Computed values

With GGA-PBEsol, we obtain for the point defect V_F× in rhombohedral Bi1 F6 Na1 in R-3, #148 (32-atom cell, from the pure elements) (remark: doubtful: it relaxed to a cell whose proportions differ from the given one's by over 8%) a formation energy of 2.43 eV. With r2SCAN meta-GGA, we obtain for the point defect V_Ti× in orthorhombic Si4 Ta1 Ti1 in F222, #22 (36-atom cell, from the pure elements) a formation energy of 4.01 eV. With DFT-LDA, we obtain for a neutral Cu interstitial in MnCr2GeS6 in R3 (30-atom cell, from the pure elements) (remark: doubtful: it includes the strain energy of another functional's geometry) a formation energy of -0.42 eV. Calculations on the point defect V_Ti× (next to 2 C and 4 O) in triclinic C1 O5 Ti4 in P-1, #2 (30-atom cell, from the pure elements) with HSE06 hybrid DFT (remark: doubtful: it includes the strain energy of another functional's geometry) yield a formation energy of 3.81 eV. With optPBE-vdW, we obtain for a neutral Nb vacancy (site 2 of 7) in Nb13W3 in Amm2 (32-atom cell, Nb-rich) (remark: doubtful: it includes the strain energy of another functional's geometry) a formation energy of 2.78 eV. Calculations on a neutral Ti-on-Nb antisite in TiNbCSn in P-3m1 (32-atom cell, from the pure elements) with r2SCAN meta-GGA yield a formation energy of -0.74 eV. With PET-OMat-S (machine-learned potential), we obtain for the point defect V_Sc× in hexagonal Pd2 Sc3 Zn3 in P-62m, #189 (24-atom cell, from the pure elements) a formation energy of 2.30 eV. Calculations on a neutral N vacancy (site 1 of 4) in InB3N4 in P3m1 (32-atom cell, from the pure elements) with HSE06 hybrid DFT (remark: doubtful: it includes the strain energy of another functional's geometry) yield a formation energy of -1.89 eV. Calculations on the point defect V_Pt× (site 3 of 5) in tetragonal In3 Pt12 Ti1 in P4/mmm, #123 (32-atom cell, from the pure elements) with r2SCAN meta-GGA yield a formation energy of 1.27 eV. With r²SCAN+SOC, we obtain for the point defect N_i× in tetragonal Hf4 N4 Nb1 in I4/m, #87 (36-atom cell, from the pure elements) (remark: doubtful: it includes the strain energy of another functional's geometry) a formation energy of -2.60 eV. With SOGGA, we obtain for the point defect Cu_i× in monoclinic Cr1 Cu1 S3 Sr1 in P21/m, #11 (24-atom cell, from the pure elements) (remark: doubtful: it includes the strain energy of another functional's geometry) a formation energy of 1.40 eV. With r2SCAN meta-GGA, we obtain for the point defect V_Co× in tetragonal Co1 Pt1 W2 in I4/mmm, #139 (36-atom cell, from the pure elements) a formation energy of 2.27 eV. With BEEF-vdW, we obtain for the point defect V_S× (site 2 of 3) in monoclinic ordered HfS1.5Se0.5 in P21/m, #11 (24-atom cell, from the pure elements) (remark: doubtful: it includes the strain energy of another functional's geometry) a formation energy of 4.06 eV. Calculations on a neutral Ag vacancy (site 2 of 2) in CrAu12Ag3 in P4/mmm (32-atom cell, from the pure elements) with r2SCAN meta-GGA yield a formation energy of 0.64 eV. With r²SCAN+D3(BJ), we obtain for the point defect V_Pt× (next to 4 Se and 2 Te) in triclinic ordered PtSe1.5Te0.5 in P1, #1 (36-atom cell, from the pure elements) a formation energy of 2.46 eV. Calculations on the point defect V_Ti× (site 1 of 2) in rhombohedral In1 S6 Ti3 in R-3, #148 (40-atom cell, from the pure elements) with PET-MAD-S 1.6 (machine-learned potential) yield a formation energy of 4.98 eV. With SCAN+rVV10, we obtain for the point defect V_Ga× (site 1 of 4) in monoclinic As1 Ga4 In1 Sb4 in Cm, #8 (30-atom cell, from the pure elements) (remark: doubtful: it includes the strain energy of another functional's geometry) a formation energy of 2.11 eV. Calculations on a neutral Co vacancy (site 3 of 3) in La2Co3NiSi4 in P-4m2 (30-atom cell, from the pure elements) with HSE06 hybrid DFT (remark: doubtful: it includes the strain energy of another functional's geometry) yield a formation energy of 1.69 eV. With HSE06 hybrid DFT, we obtain for the point defect Ni_i× in orthorhombic In4 Ni1 Pd1 in Fmmm, #69 (24-atom cell, from the pure elements) (remark: doubtful: it includes the strain energy of another functional's geometry) a formation energy of 0.08 eV. Calculations on the point defect H_i× in tetragonal Ag8 Ni1 in I4/mmm, #139 (27-atom cell, from the pure elements) with r2SCAN meta-GGA yield a formation energy of 0.15 eV. With GGA-PBEsol, we obtain for the point defect Ga_In× (site 2 of 5) in trigonal As4 Ga1 In5 P2 in P3m1, #156 (36-atom cell, from the pure elements) a formation energy of -0.28 eV. With HSE06 hybrid DFT, we obtain for the point defect V_Li× in Heusler LiRhGa2 (64-atom cell, from the pure elements) (remark: doubtful: it includes the strain energy of another functional's geometry) a formation energy of 0.74 eV. With PET-OMat-S (machine-learned potential), we obtain for the point defect B_i× in cubic Te1 Ti3 in Pm-3n, #223 (32-atom cell, Ti-rich) a formation energy of 1.57 eV. With GGA-PBEsol, we obtain for the point defect V_C× (site 1 of 2) in monoclinic C3 N4 Zr8 in C2/m, #12 (30-atom cell, from the pure elements) a formation energy of 1.84 eV.